compound  symmetry  system  functional  result  experiment
beta-Mg3As2  P-3m1  without spin polarization  r2SCAN+rVV10  density 3.52 g/cm³; cohesive energy 3.07 eV/atom  Mg3As2 (Mn2O3 type, Ia-3): density = 3.148 g/cm³
Gd16Bi15GaO48  R3  -  DFT-r2SCAN  density 8.64 g/cm³; energy above competing phases 101 meV/atom; cohesive energy 5.43 eV/atom  -
orthorhombic scandium nickel silicide Sc2NiSi  Amm2  -  DFT-r2SCAN  density 4.20 g/cm³; energy above competing phases 55 meV/atom; cohesive energy 5.03 eV/atom; states at Fermi level 0.52 per eV per atom  -
tetragonal intermetallic Cr2Rh3  I4/mmm  -  DFT-r2SCAN  density 10.13 g/cm³; energy above competing phases 24 meV/atom; cohesive energy 4.79 eV/atom; states at Fermi level 1.01 per eV per atom  -